First-principles data

r²SCAN predicts that CaIn2As2 (space group R-3m) has an incompressibility of 53 GPa.

r2SCAN+rVV10 predicts that Cs₆ICl₅ (space group P4/mmm, tetragonal) has an incompressibility of 20 GPa.

r2SCAN+rVV10 gives TlAg₂AlS₄ (space group I4̄, tetragonal) an incompressibility of 64 GPa.

r²SCAN predicts that Co₃FeNbTe₄ (space group Cm, monoclinic) has an incompressibility of 58 GPa.

r²SCAN gives Li6Nb2O7 (space group P-1) an incompressibility of 103 GPa.

r²SCAN predicts that NiPt₄ (space group C2/m, monoclinic) has an incompressibility of 248 GPa.

r2SCAN+U predicts that K₂Ni₂Si₂O₇ (space group P6₃/mcm, hexagonal) has an incompressibility of 139 GPa.

r2SCAN+rVV10 gives RbSbTeSe (space group R3m, rhombohedral) an incompressibility of 34 GPa.

r2SCAN+rVV10 predicts that Sn₂Ta₂O₇ (space group Fd3̄m, cubic) has an incompressibility of 169 GPa.

PBEsol predicts that Ta₂W₉As (space group P4/nmm, tetragonal) has an incompressibility of 266 GPa.

r²SCAN predicts that Y₉N₁₁ (space group P4/mmm, tetragonal) has an incompressibility of 112 GPa.

r²SCAN predicts that Cu₂Th₃S₇ (space group P6₃, hexagonal) has an incompressibility of 87 GPa.

r²SCAN predicts that Ni2GaAl (space group Fm-3m) has an incompressibility of 179 GPa.

r2SCAN+rVV10 predicts that GeS (germanium(II) sulfide) (space group Pmc2₁, orthorhombic) has an incompressibility of 34 GPa. Measurements on GeS (alpha-SnS type, Pnma) find a bulk modulus of 40.7 GPa.

r²SCAN predicts that Ga₂MoO₆ (space group Pbcn, orthorhombic) has an incompressibility of 208 GPa.

r²SCAN predicts that Ca₂VN₃ (space group C2/c, monoclinic) has an incompressibility of 103 GPa.